DFT results

1. PtSSe [P3m1]: rev-vdW-DF2 N(E) within ~0.4 eV of EF 0.242 states/eV per atom
2. Ga2AlAs3 (10-10) surface [P31m], 18.0 Å film: r²SCAN+rVV10 IP 5.26 eV
3. Sr2GeAsSb [P-1]: DFT-HSE06 N(E) within ~0.2 eV of EF 0.088 states/eV per atom
4. Mg3Cd2BeS3Te3 [Cm]: DFT-r2SCAN conduction-band effective mass 0.24 m0
5. WMnRu2 [Fm-3m], Nb substituting for W, 1 in 8: DFT-PBEsol a 6.075 Å, mean dopant-site bond length (CN = 8) 2.654 Å, atomic volume change ΔΩ/Ω0 0.317 %
6. Ti6Ni7Al16 [Fm-3m], cobalt-for-nickel substitution (site 1 of 2), 1 in 7: SevenNet-l3i5 (machine-learned potential) energy of substitution -0.11 eV
7. ScCrS3 [R-3]: DFT-r2SCAN largest atomic spin magnetic moment 2.870 μ_B
8. Ti4AlSiN2 [P-6m2], (11-20) surface, 4.4 Å film: DFT-r2SCAN E_vac − EF 3.42 eV
9. ZrTi2Nb6 (001) surface [C2/m], 14.0 Å film: DFT-HSE06 (remark: doubtful: it includes the strain energy of another functional's geometry) surface energy 2.22 J m-2
10. Mg6MnGa2 (10-10) surface [P-62m], 13.9 Å film: vdW-DF-cx (remark: not the ground state; doubtful: it includes the strain energy of another functional's geometry) surface energy 0.89 J m-2
11. Nb2Sn3S6Se4 [Cm], 2D slab, 1 layer: HISS theoretical bandgap 0.56 eV
12. LaY4Se5 (11-20) surface [R-3m], 8.1 Å film: PET-OMAD-S (machine-learned potential) surface energy 0.85 J m-2
13. MgCdHgTe3 [Cm]: DFT-PBEsol conduction-band effective mass 0.07 m0
14. In3Au4Sb3Bi2 [Cm]: DFT-r2SCAN N(E) within ~0.4 eV of EF 0.344 states/eV per atom
15. YPt2Sn (10-10) surface [P63/mmc], 3.9 Å film: DFT-HSE06 (remark: doubtful: it includes the strain energy of another functional's geometry) surface energy 1.80 J m-2
16. Co2ZrSi2 [I4/mmm]: rSCAN N(E) within ~0.4 eV of EF 0.510 states/eV per atom